Simulation summary

thortveitite-type Mg2As2O7 [C2/m], -2% uniaxial strain along [100]; WC; effective mass of electrons 0.39 m_e
tetragonal potassium gold manganese sulfide (KAuMnS2) [I-4m2]; SCAN (remark: not the ground state); effective mass of electrons 0.20 m_e
α-bismuth oxide [P2_1/c], (010) biaxial strain, ε∥ = +3%, ε⊥ = 0; DFT-PBEsol; effective mass of electrons 0.71 m_e
KAuS5 [Ibam], +1.2% shear strain between [010] and [001]; DFT-PBE (remark: doubtful: the differences between the cells may be largely numerical noise or rounding); effective mass of electrons 0.93 m_e
corundum-type indium oxide [R-3c], (0001) biaxial strain, ε = -1.6%; PBE+D3; effective mass of electrons 0.16 m_e [experimental value: unstrained In2O3 (Ia-3): electron mass 0.3 m_e (density-of-states)]
rhombohedral MoSeTe [R3m]; PBE+D3(BJ); effective mass of electrons 0.54 m_e
monoclinic ordered Mg0.25Cd0.25Zn0.5O [Cm]; DFT-PBEsol; effective mass of electrons 0.16 m_e
Ba2ZrTiO6 [Fm-3m]; DFT-r2SCAN; effective mass of electrons 0.66 m_e
rhombohedral thallium bismuth selenide (Tl3BiSe3) [R3m]; DFT (LDA); effective mass of electrons 0.37 m_e
orthorhombic lanthanum lutetium aluminum oxide (LaLuAl2O6) [Pmma], (010) biaxial strain, ε = -3.6%; PBE+D3(BJ); effective mass of electrons 0.63 m_e
monoclinic ordered Sn0.5GeSi1.5N4 [Pm]; DFT-PBE; effective mass of electrons 0.36 m_e
rhombohedral ordered InGa0.5Al0.5O3 [R3]; DFT-PBE; effective mass of electrons 0.21 m_e
MgO [Fm-3m], +3% biaxial strain in the (001) plane; DFT-PBE; effective mass of electrons 0.33 m_e
tetragonal ordered Hf0.5Zr0.5O2 [P-4m2], at 2 GPa; DFT-r2SCAN; effective mass of electrons 0.89 m_e
orthorhombic ordered Ge0.25Si0.75O2 [Cmmm], (001) biaxial strain, ε = +1.6%; DFT-PBE; effective mass of electrons 0.40 m_e
rhombohedral Al5As5In2P2 [R3m]; PBE+D3 (remark: doubtful); effective mass of electrons 0.09 m_e
rhombohedral bismuth indium oxide (BiIn3O6) [R3]; PW91; effective mass of electrons 0.93 m_e
β-GaHO2 [Pmn2_1]; DFT (LDA); effective mass of electrons 0.29 m_e
orthorhombic lead hafnium nitride (Pb3Hf3N8) [Imm2]; DFT-r2SCAN (remark: doubtful: the gap is so narrow that the bands may be inverted); effective mass of electrons 0.16 m_e
rhombohedral magnesium indium aluminum oxide (MgInAlO4) [R3m]; DFT-PBEsol; effective mass of electrons 0.30 m_e
tetragonal sodium scandium zirconium oxide (NaScZr2O6) [I-42m]; PW91 (remark: doubtful); effective mass of electrons 2.14 m_e
HfGeSi2O8 [Immm], on the lattice of HfSnSi2O8; DFT-PBEsol; effective mass of electrons 0.31 m_e
trigonal SnO2 (tin dioxide) [P3_221]; DFT (LDA); effective mass of electrons 0.25 m_e [experimental value: SnO2 (P42/mnm): electron mass 0.3 m_e (density-of-states)]
rhombohedral indium aluminum antimonide (InAl6Sb7) [R3m]; RPBE; effective mass of electrons 0.06 m_e